DFT results

Crystal & Symmetry & Case & experiment & Method & Remark & Result \\
\hline
N$_{7}$NbZr$_{6}$ & R$\bar{3}$m, no. 166 & -1% biaxial strain parallel to (0001) & - & PBEsol & - & strain normal to the (0001) plane 0.914 % \\
tetragonal LaOCl & P4/nmm & - & - & PBEsol+SOC & - & bulk modulus 80 GPa \\
FeO$_{6}$Pb$_{2}$Ta & Fm$\bar{3}$m, no. 225 & - & - & PBE & not the ground state & lattice constant a 8.077 Å; density 9.418 g/cm³; mean distance to the nearest neighbour 2.176 Å \\
Co$_{2}$GePd & Fm$\bar{3}$m, no. 225 & - & - & r²SCAN & - & net moment 0.8 μB/atom \\
CHf$_{2}$N$_{3}$Ti$_{2}$ & R3m, no. 160 & -1% biaxial strain parallel to (0001) & - & AM05 & - & computed band gap 0.0 eV \\
In2Ga5P2Sb5 & Cm & - & - & PBE+D4 & - & volume 28 Å³/atom \\
CdS$_{2}$Zn & P3m1, no. 156 & - & - & PBEsol & - & density 4.587 g/cm³; mean distance to the nearest neighbour 2.372 Å; lattice constant a 3.935 Å; lattice constant c 6.529 Å; mean distance from the S site to its 4 nearest neighbours 2.426 Å \\
MgO$_{2}$Sn & Pmm2, no. 25 & Pmm2 site ordering, fraction of unlike pairs = 67% & - & LDA & - & volume 16 Å³/atom \\
AlAs$_{2}$Ga$_{2}$N & Imm2, no. 44 & - & - & PBEsol & - & energy of formation -0.3 eV/atom \\
rock-salt NZr & Fm$\bar{3}$m, no. 225 & - & bulk modulus = 248 GPa & PBE & - & bulk modulus 250 GPa \\
MgO$_{2}$Zn & R$\bar{3}$m, no. 166 & ε$_{biax}$ = -4.5% in the (0001) plane, all other strains zero & - & PBEsol & - & lowest optical phonon at the zone centre (negative if imaginary) 198.6 cm⁻¹; mean electronic relative permittivity 3.843 \\
Hf$_{3}$S$_{6}$Se$_{2}$Zr & Cm, no. 8 & - & - & MACE-MPA-0+D3(BJ) (machine-learned potential) & without LO-TO splitting & top optical phonon 324 cm-1 \\
rock-salt LaN & Fm-3m & +2.4% uniaxial strain along [001], other dimensions held & - & r2SCAN+rVV10 & - & energy relative to the unstrained cell 6.931 meV/atom; uniaxial stress, positive in tension 4.865 GPa \\
H$_{4}$Sn & Pban, no. 50 & - & - & PBE+D3(BJ) & doubtful & volume 16 Å³/atom \\
Ge$_{3}$Si$_{5}$WZr$_{3}$ & P2, no. 3 & - & - & PBE & - & volume 16 Å³/atom \\
AlYIn2O6 & P3m1 & at 9 GPa & - & rSCAN & - & mean electron mass 0.31 m_e \\
Ag$_{2}$GeMnTe$_{4}$ & I$\bar{4}$2m, no. 121 & - & - & PBEsol & not the ground state & energy of formation 0.2 eV/atom \\
Al$_{3}$GaN$_{6}$Sc$_{2}$ & Cm, no. 8 & ε$_{biax}$ = +2% in the (100) plane, all other strains zero & - & PBE & - & mean distance to the nearest neighbour 2.088 Å; shortest distance from Al to its first shell of neighbours 2.022 Å; longest distance from Al to its first shell of neighbours 2.210 Å \\
Ag$_{3}$In$_{3}$SbSn & Pm, no. 6 & -2.4% biaxial strain parallel to (010) & - & r2SCAN+rVV10 & - & density of states within about 0.2 eV of the Fermi level 0.341 states/eV per atom \\
In$_{2}$Se$_{4}$Zn & I$\bar{4}$, no. 82 & - & - & PET-OMAD-S (machine-learned potential) & - & lowest optical phonon at the zone centre (negative if imaginary) 64.83 cm⁻¹ \\
CHf$_{2}$Si & Pmmn, no. 59 & - & - & MACE-MPA-0 (machine-learned potential) & - & lowest optical phonon at the zone centre (negative if imaginary) 34.14 cm⁻¹ \\
NbO$_{4}$V & Pmma, no. 51 & ferromagnetic order & - & r2SCAN+rVV10 & - & net moment 0.3 μB/atom \\
Al$_{3}$As$_{2}$Sb & Imm2, no. 44 & +2% biaxial strain parallel to (001) & - & PBEsol & - & energy relative to the unstrained cell 5.651 meV/atom; mean in-plane stress, positive in tension 1.802 GPa \\
Al$_{5}$N$_{6}$Sc & R3, no. 146 & - & - & LDA & doubtful & hole mass (harmonic mean over directions) 0.796 m_e \\